Calculated properties

1. HoVC<sub>4</sub> in Pbam: GGA-PBE formation energy 0.3 eV per atom
2. Zn<sub>2</sub>Mn<sub>3</sub>SbO<sub>8</sub> in P6<sub>3</sub>mc: PBE+U formation energy -1.9 eV per atom
3. InAl<sub>2</sub>PAs<sub>2</sub> in Imm2: GGA-PBE formation energy -0.4 eV per atom
4. YHfCo<sub>11</sub> in Imm2: GGA-PBEsol formation energy -0.1 eV per atom
5. MnSnSe<sub>3</sub> in R3, moments aligned ferromagnetically: RPBE (remark: doubtful: it includes the strain energy of another functional's geometry) formation energy -0.3 eV per atom
6. Hf<sub>4</sub>AlN<sub>3</sub> in P6<sub>3</sub>/mmc: LDA formation energy -1.9 eV per atom
7. NaLaS<sub>2</sub> in R-3m: GGA-PBEsol formation energy -1.9 eV per atom
8. Cu<sub>6</sub>FeO<sub>4</sub> in P4<sub>2</sub>/nmc: PBE+U formation energy -0.6 eV per atom
9. Sr<sub>3</sub>AsBi in Pm-3m: PET-OMat-S+D3(BJ) (machine-learned potential) formation energy -0.8 eV per atom
10. HgBe3S3Se in P3m1: GGA-PBEsol formation energy -0.7 eV per atom
11. NbSiC<sub>2</sub> in P3m1: GGA-PBE formation energy 0.0 eV per atom
12. TeSe in Imma: GGA-PBEsol formation energy 0.1 eV per atom
13. PtCo<sub>3</sub>Si<sub>4</sub> in Pm: GGA-PBE formation energy -0.6 eV per atom
14. FePtNi2 in Pmm2: optB86b-vdW (remark: doubtful: it includes the strain energy of another functional's geometry) formation energy -0.1 eV per atom
15. Au<sub>3</sub>CuBi<sub>4</sub> in P2/m: PET-MAD-S 1.6 (machine-learned potential) formation energy 0.0 eV per atom
16. LiFe<sub>6</sub>Ge<sub>3</sub>Si in R3m: revTPSS (remark: doubtful: it includes the strain energy of another functional's geometry) formation energy -0.3 eV per atom
17. YVO<sub>3</sub> in Imma: WC (remark: doubtful: it includes the strain energy of another functional's geometry) formation energy -3.0 eV per atom
18. BiVC2 in P63mc: GGA-PBE (remark: doubtful: it includes the strain energy of another functional's geometry) formation energy 0.9 eV per atom
19. Zr<sub>2</sub>CS MAX phase: r²SCAN formation energy -1.6 eV per atom
20. NbWO<sub>5</sub> in Amm2: GGA-PBEsol formation energy -2.4 eV per atom
21. Rb<sub>4</sub>SrMn<sub>3</sub>F<sub>12</sub> in R-3m: PBE+U formation energy -3.2 eV per atom
22. Fe<sub>7</sub>Mn in P-6m2: GGA-PBEsol formation energy 0.0 eV per atom
23. GeSi<sub>4</sub>C<sub>5</sub> in R3m: GGA-PBEsol formation energy -0.1 eV per atom
24. K<sub>5</sub>ClBr<sub>4</sub> in I4/mmm: GGA-PBE formation energy -1.9 eV per atom
25. ZrVSi<sub>2</sub> in Pmmm: optB88-vdW (remark: doubtful: it includes the strain energy of another functional's geometry) formation energy -0.2 eV per atom
26. ScNbP<sub>2</sub> in Pmc2<sub>1</sub>: MS2 (remark: doubtful: it includes the strain energy of another functional's geometry) formation energy -0.9 eV per atom
27. K<sub>2</sub>TeI<sub>6</sub> in Fm-3m: r²SCAN formation energy -1.0 eV per atom
28. PtCo5Al2 in R-3m: GGA-PBE formation energy -0.2 eV per atom
29. Li<sub>2</sub>NbBiO<sub>6</sub> in R-3: GGA-PBE (remark: doubtful: it includes the strain energy of another functional's geometry) formation energy -1.9 eV per atom
30. Pb<sub>2</sub>HfTiO<sub>6</sub> in P4/mmm: vdW-DF2 (remark: doubtful: it includes the strain energy of another functional's geometry) formation energy -2.8 eV per atom
31. SbSe<sub>2</sub>F in Amm2: GGA-PBEsol formation energy -0.5 eV per atom
32. AgHV<sub>2</sub>O<sub>6</sub> in R3: PW91 (remark: doubtful: it includes the strain energy of another functional's geometry) formation energy -1.6 eV per atom